Computed values

With r2SCAN meta-GGA, we obtain for monoclinic Li₄ScSbO₆ (C2, no. 5) an energy separation ΔE to the next valence band of 0.16 eV.
With r²SCAN+rVV10 shifted to the HSE06 gap, we obtain for monoclinic RbBiSnS₃ (P2₁/m, no. 11) a calculated optical absorption onset relative to E_g of 0.33 eV, an energy at which direct absorption first reaches 10 per micrometre of 2.88 eV, a direct absorption coefficient at 589 nm of 0.00 per μm and an ideal solar conversion efficiency of a 0.5 micron thick PV cell without phonon-assisted absorption of 14.9 %.